crystal	space group	system	method	remark	result
Zn3CdSeTe3	P3m1	-	r²SCAN	-	elastic Debye temperature 211.9 K
SnPtS2Se2	-	sheet, +2% uniaxial strain in its plane, at right angles to a shortest lattice vector	PBE0@PBE	doubtful	ionization energy 6.34 eV
CoNi2RhAl4	P4/mmm	-	PET-OMat-S (machine-learned potential)	-	energy relative to the Pmmm order 0.471 meV/atom
Fe2Mn	P-3m1	-	r²SCAN	-	volume 10.1 Å³ per atom